[HSE06 on r2SCAN geometries] amorphous indium-gallium oxide (2:1 In:Ga), In atom (bonded to 5 O; 2.92 Å from the defect) at an O vacancy holding one H (charge +1; as H on metal; the missing O was bonded to 1 In and 2 Ga; nearest metals Ga at 1.9 Å, Ga at 2.5 Å, In at 2.6 Å, In at 2.9 Å and Ga at 3.6 Å) (remark: such values missed their lab check, which had only other elements; a learned potential made the glass; the sign means little, as η is near 1): quadrupole coupling C_Q of ¹¹⁵In = 247 MHz
[rev-vdW-DF2] Rh(CH2CHCH2)(CO)2 adsorbed on Al/Rh-terminated RhAl(110) precovered with 2.0 CH2CHCH2 per nm², 1.01 nm² cell: net Bader charge on the adsorbate = -1.28 e, work function change on adsorption = 0.25 eV, highest harmonic wavenumber of the adsorbate = 3133 cm-1
[PBEsol ΔSCF on r2SCAN+rVV10 geometries] hydroxylated (010) surface of β-Ga₂O₃ with OH densities of 5.8 nm⁻² (terminal) and 5.8 nm⁻² (bridging), F atom (bonded to Mo, and to Ga of the surface; one of 3 alike) of intact adsorbed MoF6, surface concentration Γ = 0.73 nm⁻² (remark: its lab check passed, but had no case like this; at best metastable, as a reacted form is lower; a bond of the surface opens): core-level F 1s binding energy (from the vacuum level of the adsorbate-free surface, calibrated to one measured line) = 690.40 eV
[G0W0@ωB97X-D3(BJ)//ωB97X-D3(BJ)] gaseous SeCl(NH2), name: amidochloroselenium: binding energy of occupied level 1 (counted from the highest, with levels of like energy grouped) = 9.1 eV, binding energy of occupied level 2 (counted from the highest, with levels of like energy grouped) = 10.9 eV, binding energy of occupied level 3 (counted from the highest, with levels of like energy grouped) = 11.7 eV, binding energy of occupied level 4 (counted from the highest, with levels of like energy grouped) = 12.3 eV, binding energy of occupied level 5 (counted from the highest, with levels of like energy grouped) = 13.4 eV, binding energy of occupied level 6 (counted from the highest, with levels of like energy grouped) = 15.4 eV
[PBEsol on r2SCAN+rVV10 geometries] wurtzite Al₀.₆₇Sc₀.₃₃N(0001) capacitor with short-circuited Mo(110) electrodes, 8 cation planes thick, ordered alloy with zigzag chains of the rarer cation, bcc Mo strained to fit the film, single domain, with Y in place of all the outermost cations at its top interface, polarized toward the top interface (remark: the same calculation in HSE06 missed its lab check; an interface reacted): electron barrier (interface that the polarization points away from) = 0.80 eV, electron barrier (interface that the polarization points toward) = 1.40 eV, hole barrier (interface that the polarization points away from) = 2.08 eV, hole barrier (interface that the polarization points toward) = 1.49 eV
[HSE06 ΔSCF on r2SCAN geometries] hexagonal La₂O₃, (F_O + Zr_La) complex, charge 0, on the O site with 6 La at 2.73 Å, atom: Zr with 5 O at 2.06 to 2.25 Å, part of the defect (remark: such values missed their lab check, which had only other elements): core-level Zr 3d binding-energy shift (relative to Zr on La's site at charge +1) = -2.10 eV
[r2SCAN molecular dynamics] initially clean Ru(101̄0) with 8.7 O atoms added per nm², recoil ejection of O from the surface, PKA: outermost O with 3 O–Ru bonds to the surface, E_PKA = 6.022 eV, direction: outward normal, cell: 0.92 nm², temperature: 0 K, one trajectory: magnetic moment within the O's atomic spheres (at 6.59 fs) = 0.00 μB, magnetic moment within the O's atomic spheres (at 14.89 fs) = 0.94 μB, magnetic moment within the O's atomic spheres (at 25.74 fs) = 1.20 μB, magnetic moment within the O's atomic spheres (at 39.44 fs) = 1.35 μB, magnetic moment within the O's atomic spheres (at 61.82 fs) = 1.46 μB
[r2SCAN] N vacancy plus F close to the interface between Si₃N₄ and a polar face of GaN, distance from interface 1 3.9 Å, within GaN, (0001) Ga-face in contact with Si₃N₄ (remark: one site in one model; shallow levels aren't counted): stable charge with the Fermi level at the VBM of GaN = 2 e, stable charge with the Fermi level at the CBM of GaN = 0.00 e
[r2SCAN+rVV10//rev-vdW-DF2] elementary reaction ZrI₄(ads) + SiI₃(ads) → ZrI₃(ads) + SiI₄(ads) on the Si-terminated (021) surface of ZrSi₂ in the c < a < b setting (remark: the same calculation in rev-vdW-DF2 missed its lab check; a lower path, on which other bonds change too, may exist; the barrier may be far too high, as the top wasn't joined to the reactant; no saddle, as the path falls straight to the products; further bonds break past the saddle; the top lies below the separated reactants or products): energy of the proposed path's top above the separately adsorbed reactants = 0.40 eV
[LAK on r2SCAN geometries] amorphous In-Ga-Zn oxide (In:Ga:Zn = 3:2:1), Ga atom (bonded to 4 O at 1.81 to 1.86 Å), defect-free, quenched sample 6 (remark: such values missed their lab check; a learned potential made the glass): quadrupole coupling C_Q of ⁷¹Ga = 14.0 MHz
[HSE06] HfZrO₄ in Pc, monoclinic, (F_O + La_Zr) complex, polar orthorhombic phase, Hf and Zr in alternate (001) planes, charge +1, spin 1/2, on the O site with 2 Hf and 1 Zr at a mean 2.11 Å, about C1 symmetry, nucleus: Hf with 7 O at 2.02 to 2.27 Å, 4.02 Å from the atom with the most spin (remark: a lower, rearranged state exists; the isotropic part lacks core polarization): isotropic ¹⁷⁷Hf hyperfine coupling a = 14.8 MHz, axial ¹⁷⁷Hf hyperfine coupling b (A∥ = a + 2b) = 5.09 MHz
[TASK] N_O point defect close to the interface of amorphous HfO₂ on amorphous In₃GaZn₂O₈, a-In₃GaZn₂O₈ side, 0.5 Å from interface 1, local coordination 1 Ga + 1 Hf + 1 Zn (remark: one site in one model; the glass itself may hold the carrier; includes a wider rearrangement of the stack; not converged with the cell's size; the same calculation in HSE06 missed its lab check): transition level above valence band of amorphous In3GaZn2O8 (+5/0) = 0.70 eV
[PBEsol] amorphous Al₂O₃ surface carrying 7.2 × 10¹⁴ OH/cm², band of the symmetric Si-C stretch of CH3 bonded to Si (mixed with the Al-O stretch of O bonded to Al and Si; one mode per cell) at the reacting site after the step O-H* + SiMe3(NMe2) → O-SiMe3* + HNMe2, simulation cell of 1.1 nm² (remark: such values missed their lab check in r2SCAN+rVV10; one small patch, and a learned potential made the glass; the product may have lower forms): harmonic wavenumber = 637 cm-1
[harmonic transition-state theory on rev-vdW-DF2] reaction Mo(CH2CHCH2)Cp(CO)2* → Mo(cyclo[CCHCHCHCH])(CH2CHCH2)(CO)2* + H* on Mo(321) precovered with 10.8 H per nm², A = 1.67 nm² (remark: this method missed its lab check on clean surfaces' barriers; an adsorbate's ring lies on the surface, and has nearly left its metal; the barrier may be too high, as the path starts above the reactants' lowest state; the barrier may be too low, as DFT didn't follow the whole path; may be too fast, as any rise to the separated fragments isn't counted): log10 of the forward rate constant in s⁻¹ (200 °C) = 4.6, log10 of the forward rate constant in s⁻¹ (300 °C) = 6.3, log10 of the forward rate constant in s⁻¹ (400 °C) = 7.5
[rev-vdW-DF2] atomic Cl adsorbed on Si-terminated NiSi2(111) precovered with 13.0 Si per nm², 1.15 nm² cell: shortest bond from adsorbate Cl to surface Si = 2.10 Å
[r2SCAN on HSE06 geometries] monoclinic HfO₂, (Ti_Hf + Nᵢ) complex, charge 0, spin 1/2, about C1 symmetry, nucleus: Ti with 7 O at 1.94 to 2.54 Å and 1 N at 2.04 Å, part of the defect, 2.04 Å from the atom with the most spin (remark: transition-metal guests' couplings missed their lab check; this charge is never the stable one; much of the isotropic part may be the PAW potential's error; the orbital term is left out, and may be large; in a test radical the isotropic part was over 25% off the all-electron value): isotropic ⁴⁷Ti hyperfine coupling a = 4.25 MHz